Calculated properties

HSE gives a Ga dangling bond (backed by two Sb and one O) near the interface of Al2O3 on Ga-terminated GaSb(001) (0.2 Å into the GaSb from interface 1, the upper cation-terminated (001) face of GaSb against Al2O3, total charge +1, reaction: Ga-H + H on an anion → bare Ga + H2) (remark: one path at one site in one model; the reactants have a lower arrangement; not checked against measurements) an energy of the reaction's starting state measured from an isolated uncharged dangling bond, H2 in vacuum and a hole at the GaSb valence-band top of -0.20 eV.